Calculated properties

Within rev-vdW-DF2, MoOBr2 adsorbed on Mo(111) is found to have a shortest bond from adsorbate Mo to surface Mo of 2.57 Å, a shortest Br–Mo bond length between adsorbate and surface of 2.54 Å, a shortest O–Mo bond length between adsorbate and surface of 2.03 Å, a r_max(Mo–Br), adsorbate-internal bonds of 2.73 Å and a d(Mo–O) in the adsorbate of 1.99 Å.